DFT results

| Crystal | Symmetry | Case | Theory | Remark | Result |
|---|---|---|---|---|---|
| cubic tantalum | Im-3m, No. 229 | O in an interstitial position | r2SCAN meta-GGA | not checked against measurements | site energy of O relative to its most favourable site, E_f − E_f,min 0.00 eV |
| otherwise hydrogen-covered silicon (110) face | - | band of the P-H stretch of PH2 bonded to Si (2 modes per cell) at the reacting site after the step PH3(g) → PH2* + H* (at two bonded surface atoms (bare Si and bare Si)), cell area 1.3 nm² | DFT (PBEsol) | not checked against measurements; the product may have lower forms | integrated IR absorption intensity per cell, polarised along the surface normal 0.6 km/mol |
| am-Al2O3 with a surface OH concentration of 7.2 per nm² | - | I atom (bonded to Si; accepting an H bond from O) of intact adsorbed SiH2I2, 0.90 nm⁻² coverage | HSE06 ΔSCF on r2SCAN+rVV10 geometries | its lab check passed, but had no case like this; one small patch, and a learned potential made the glass; the surface is metastable, as it has a lower form; partly dissociated, with a bond stretched by over 18%; a bond of the surface opens | I 3d5/2 core-electron binding energy (CEBE) from the adsorbate-free substrate's vacuum level on a scale anchored to one measured line 625.47 eV |
| reaction Ir(MeCp)(cod)(g) + 4/11 (CH3)3CNH2(g) → Ir(s) + 1.886 cod(g) + 4/11 HCN(g) | - | cod: 1,5-cyclooctadiene | ωB97M-V with measured sublimation enthalpies | this method missed its lab check | Δ_rH(298 K) 1.06 eV |